First-principles data

| Compound | Symmetry | Functional | Remark | Result |
|---|---|---|---|---|
| ordered HgAl$_{0.5}$Ga$_{1.5}$Se$_2$ | Cm | DFT (PBEsol) | - | direction-averaged hole mass m$_h$ (harmonic mean) 0.385 m_e; G$_{VRH}$ 9.82 GPa; polycrystalline Young's modulus (Hill) 25.29 GPa; largest normal-mode wavenumber at the simulation cell's Brillouin-zone center 397.0 cm^-1; ΔE$_{mix}$ vs. C2/m HgGa$_2$Se$_2$ and C2/m HgAl$_2$Se$_2$ -5.441 meV per atom; Poisson's ratio (Voigt–Reuss–Hill average) 0.288 |
| Al$_5$NP$_3$As | Imm2 | DFT (r2SCAN) | doubtful | direction-averaged hole mass m$_h$ (harmonic mean) 0.421 m_e |
| Sr2Sn3O8 | C2/m | DFT (r2SCAN) | - | direction-averaged hole mass m$_h$ (harmonic mean) 4.622 m_e |
| Hf4Se5S3 | Pm | HSE06+D3(BJ) | - | direction-averaged hole mass m$_h$ (harmonic mean) 0.289 m_e; ΔE$_{mix}$ vs. R-3m HfS$_2$ and R-3m HfSe$_2$ 3.753 meV per atom |
| Cs$_2$KI$_3$ | P-3m1 | DFT (PBEsol) | - | direction-averaged hole mass m$_h$ (harmonic mean) 1.254 m_e; G$_{VRH}$ 4.86 GPa; polycrystalline Young's modulus (Hill) 12.64 GPa; elastic stiffness constant C$_{11}$ 16.45 GPa; elastic stiffness constant C$_{12}$ 5.94 GPa |
| Ga$_2$GeSe | I-42d | vdW-DF3-opt1 | doubtful: the gap is so narrow that the bands may be inverted | direction-averaged hole mass m$_h$ (harmonic mean) 0.048 m_e |
| SrRhO$_6$I | P312 | DFT (r2SCAN) | - | direction-averaged hole mass m$_h$ (harmonic mean) 3.545 m_e |
| MgPtO$_3$ | R3c | DFT (r2SCAN) | - | direction-averaged hole mass m$_h$ (harmonic mean) 1.710 m_e |
| Ti$_4$Au$_4$Al$_3$Tl | P-43m | HISS | - | direction-averaged hole mass m$_h$ (harmonic mean) 1.121 m_e; G$_{VRH}$ 59.18 GPa; polycrystalline Young's modulus (Hill) 155.0 GPa; largest normal-mode wavenumber at the simulation cell's Brillouin-zone center 338.5 cm^-1; ΔE$_{mix}$ vs. F-43m TiAuAl and F-43m TiAuTl 0.256 meV per atom; Poisson's ratio (Voigt–Reuss–Hill average) 0.309 |
| Li$_2$BaSiSTe$_3$ | Cm | DFT (r2SCAN) | - | direction-averaged hole mass m$_h$ (harmonic mean) 0.652 m_e; G$_{VRH}$ 14.34 GPa; polycrystalline Young's modulus (Hill) 36.93 GPa; largest normal-mode wavenumber at the simulation cell's Brillouin-zone center 492.8 cm^-1; Poisson's ratio (Voigt–Reuss–Hill average) 0.288; isotropic aggregate V$_P$ 3.398 km s⁻¹ |
| Pb$_3$SrO$_4$ | Cmmm | hybrid DFT (HSE06) | doubtful | direction-averaged hole mass m$_h$ (harmonic mean) 0.134 m_e |
| Zr2TiPtS8 | P2/m | r2SCAN+D3(BJ) | - | direction-averaged hole mass m$_h$ (harmonic mean) 0.817 m_e; median of the energy distribution of optical transitions 3.178 eV |
| CaMg2P2O8 | P-3 | HISS | doubtful | direction-averaged hole mass m$_h$ (harmonic mean) 3.992 m_e |
| YScGa$_6$Al$_4$N$_{12}$ | C2 | DFT (r2SCAN) | - | direction-averaged hole mass m$_h$ (harmonic mean) 1.969 m_e; median of the energy distribution of optical transitions 7.426 eV; ΔE$_{mix}$ vs. C222 YGa$_3$Al$_2$N$_6$ and C222 ScGa$_3$Al$_2$N$_6$ 2.274 meV per atom |
| MgAlInTe$_4$ | Ama2 | sX-LDA | - | direction-averaged hole mass m$_h$ (harmonic mean) 0.471 m_e |
| Sn$_2$TeS$_6$ | P-31m | rVV10 | - | direction-averaged hole mass m$_h$ (harmonic mean) 0.780 m_e; G$_{VRH}$ 17.97 GPa; polycrystalline Young's modulus (Hill) 45.85 GPa; elastic stiffness constant C$_{11}$ 100.6 GPa; elastic stiffness constant C$_{12}$ 33.65 GPa |
| Cs4KH5 | R-3m | DFT (PBEsol) | - | direction-averaged hole mass m$_h$ (harmonic mean) 0.647 m_e; G$_{VRH}$ 7.73 GPa; polycrystalline Young's modulus (Hill) 18.73 GPa; elastic stiffness constant C$_{11}$ 19.73 GPa; elastic stiffness constant C$_{12}$ 5.63 GPa |
| KRb2Ag3O6 | P2/m | DFT (PBEsol) | doubtful | direction-averaged hole mass m$_h$ (harmonic mean) 1.589 m_e |
| Li2InGaS4 | I-4 | hybrid DFT (HSE06) | - | direction-averaged hole mass m$_h$ (harmonic mean) 0.688 m_e |
| PdPt$_3$O$_2$Cl$_4$ | C2/m | DFT (PBEsol) | - | direction-averaged hole mass m$_h$ (harmonic mean) 1.608 m_e; ΔE$_{mix}$ vs. I41/amd Pd$_2$OCl$_2$ and I41/amd Pt$_2$OCl$_2$ -2.700 meV per atom |
| ordered Mg$_{0.2}$Zn$_{0.8}$S$_{0.6}$Te$_{0.4}$ | R3m | rev-vdW-DF2 | doubtful: the gap is so narrow that the bands may be inverted | direction-averaged hole mass m$_h$ (harmonic mean) 0.302 m_e |
| cesium dibromoiodate(I) (CsIBr$_2$) | R-3m | vdW-DF3-opt1 | - | direction-averaged hole mass m$_h$ (harmonic mean) 1.176 m_e; G$_{VRH}$ 7.20 GPa; polycrystalline Young's modulus (Hill) 18.53 GPa; elastic stiffness constant C$_{11}$ 26.07 GPa; elastic stiffness constant C$_{12}$ 10.16 GPa |
| FeSi-type osmium monosilicide | - | DFT (PBEsol) | doubtful: two programs disagree under PBEsol | direction-averaged hole mass m$_h$ (harmonic mean) 1.505 m_e |
| CsRbPdH$_4$ | P-4n2 | hybrid DFT (HSE06) | doubtful | direction-averaged hole mass m$_h$ (harmonic mean) 8.982 m_e |